Calculated properties

[r2SCAN+U] NbVMoO6 in C2/c: avg. Bader vol. (Nb) = 8.9 Å^3, avg. Bader vol. (V) = 7.7 Å^3, avg. Bader vol. (Mo) = 10.8 Å^3, avg. Bader vol. (O) = 12.0 Å^3
[r²SCAN] Y4GaSe3 in Pm-3m: avg. Bader vol. (Y) = 16.4 Å^3, avg. Bader vol. (Ga) = 34.2 Å^3, avg. Bader vol. (Se) = 31.7 Å^3
[r2SCAN+rVV10] C11H14N2O4 in P2_1: avg. Bader vol. (C) = 8.9 Å^3, avg. Bader vol. (H) = 5.9 Å^3, avg. Bader vol. (O) = 15.8 Å^3, avg. Bader vol. (N) = 9.7 Å^3
[r2SCAN+rVV10] SrCa3Se4 in P4/mmm: avg. Bader vol. (Sr) = 18.2 Å^3, avg. Bader vol. (Ca) = 14.1 Å^3, avg. Bader vol. (Se) = 38.8 Å^3
[r²SCAN] CaNiIn5 in P4/mmm: avg. Bader vol. (Ca) = 13.9 Å^3, avg. Bader vol. (Ni) = 16.5 Å^3, avg. Bader vol. (In) = 25.7 Å^3
[r2SCAN+rVV10] In2Te2S in C2/m: avg. Bader vol. (In) = 21.7 Å^3, avg. Bader vol. (Te) = 47.4 Å^3, avg. Bader vol. (S) = 34.6 Å^3
[r²SCAN] RhPtIn2 in P4/mmm: avg. Bader vol. (Rh) = 17.9 Å^3, avg. Bader vol. (Pt) = 20.6 Å^3, avg. Bader vol. (In) = 14.8 Å^3
[r²SCAN] BaOsGa3 in Pm-3m: avg. Bader vol. (Ba) = 27.5 Å^3, avg. Bader vol. (Os) = 24.7 Å^3, avg. Bader vol. (Ga) = 20.6 Å^3
[r²SCAN] Fe4RhPd4 in I4/mmm: avg. Bader vol. (Fe) = 11.5 Å^3, avg. Bader vol. (Rh) = 15.7 Å^3, avg. Bader vol. (Pd) = 15.7 Å^3
[r2SCAN+rVV10] C8H2O3Cl2 in C2/c: avg. Bader vol. (C) = 8.6 Å^3, avg. Bader vol. (H) = 5.6 Å^3, avg. Bader vol. (O) = 16.7 Å^3, avg. Bader vol. (Cl) = 27.4 Å^3
[r²SCAN] Ba2Cu4InGe3 in P-4m2: avg. Bader vol. (Ba) = 24.8 Å^3, avg. Bader vol. (Cu) = 16.9 Å^3, avg. Bader vol. (In) = 22.4 Å^3, avg. Bader vol. (Ge) = 22.7 Å^3
[r²SCAN] CeHg2 in P6/mmm: avg. Bader vol. (Ce) = 22.3 Å^3, avg. Bader vol. (Hg) = 26.3 Å^3